DFT results

Task: estimate the PBEsol result for F at an interstitial site (F_i) in RuSi [Pm-3m] (remark: not checked against measurements; a host atom left its site as it relaxed).
Answer: formation energy relative to the most stable F site in the extreme Ru-rich limit, where a native defect has zero formation energy 2.90 eV, formation energy relative to the most stable F site in the extreme Si-rich limit, where a native defect has zero formation energy 3.11 eV and E_f − E_f,min for F sites at mid-range chemical potentials 2.33 eV